Calculated properties

## epsilon-iron monosilicide (P2₁3), Cd_Fe defect, 1 out of 32
MACE-MPA-0 (machine-learned potential) results
substitutional energy: 3.3 eV

## Cr₂Se₂ClI (Pmm2), Br_I defect, 1 out of 4
rVV10 results
substitutional energy: -0.4 eV

## UNiB₄ (I4/mmm), P_B defect (3-fold site), 1 out of 32
DFT-PBEsol results
substitutional energy: 0.5 eV

## MgTl₂SnTe₄ (I-42m), Ga_Sn defect, 1 out of 4
PET-MAD-S 1.6 (machine-learned potential) results
substitutional energy: -0.2 eV

## YAlGeO5 (Pbam), Si substituting for Ge, 1 in 4
r2SCAN+D3(BJ)-ATM results
substitutional energy: -3.1 eV

## SnW₂MoS₈ (Pmm2), Sb_W defect (site 1 of 2), 1 out of 4
r2SCAN+D3(BJ)-ATM results
substitutional energy: 3.9 eV

## Ag3PSe4 (Pmn21), Ti substituting for P, 1 in 4
optB86b-vdW results
remark: doubtful: it includes the strain energy of another functional's geometry
substitutional energy: -2.3 eV

## Mo₃Te₄ (R-3), Ta_Mo defect, 1 out of 12
optB88-vdW results
remark: doubtful: it includes the strain energy of another functional's geometry
substitutional energy: 0.0 eV

## Ag₅Bi₂O₆ (P-31m), Cu_Ag defect (3-fold site), 1 out of 15
vdW-DF2 results
remark: doubtful: it includes the strain energy of another functional's geometry
substitutional energy: -0.5 eV

## HfPdCuIn (F-43m), Ni_Pd defect, 1 out of 8
MACE-MPA-0 (machine-learned potential) results
substitutional energy: 0.6 eV

## ScZrTe (P4/nmm), Hf_Sc defect, 1 out of 8
DFT-r2SCAN results
substitutional energy: 1.2 eV

## W₂S₃Te, Ta_W defect (next to 5 S and 1 Te) in a sheet, 1 out of 12
DFT-PBEsol results
remark: doubtful: the cell isn't fully relaxed
substitutional energy: -0.5 eV

## IrIn₆ (P4/mmm), Mg_In defect (site 1 of 3), 1 out of 24
DFT-HSE06 results
substitutional energy: -0.4 eV

## In₃BiTe₄ (Pmmn), Mg_In defect (site 2 of 2), 1 out of 12
DFT-PBEsol results
substitutional energy: -1.0 eV

## LaHf2Pd9 (P4/mmm), Ti substituting for Hf, 1 in 4
DFT-PBEsol results
substitutional energy: 1.0 eV

## Cd₂Zn₂S₃Te (P3m1), Se_Te defect (next to 1 Cd and 3 Zn), 1 out of 6
DFT-r2SCAN results
substitutional energy: -0.7 eV